First-principles data

## diffusion of the pair of substitutional Zr and a vacancy on Si sites along the (112)[1-10] symmetric tilt grain boundary in C11b WSi2
DFT-r2SCAN results
remark: not checked against measurements
defect formation energy at the boundary minus that of the same defect in bulk WSi2: -3.21 eV

## diffusion of the pair of substitutional B and a vacancy on Si sites along the coincidence interface of tetragonal WSi2(110) with Ti-terminated TiN(111), 4:9 coincidence cell, rotation angle 0.2°, TiN strained by 1.2% and 0.4%
DFT-r2SCAN results
remark: this method missed its lab check; an idealized interface
defect formation energy at the boundary minus that of the same defect in bulk WSi2: -1.39 eV

## diffusion of the interstitial N along the coincidence interface of tetragonal WSi2(110) with Si-terminated 3C-SiC(111), matched at 4:9 surface cells, rotated by 0.2°, SiC strained by -1.7% and -2.5%
DFT-r2SCAN results
remark: this method missed its lab check; an idealized interface
defect formation energy at the boundary minus that of the same defect in bulk WSi2: -4.16 eV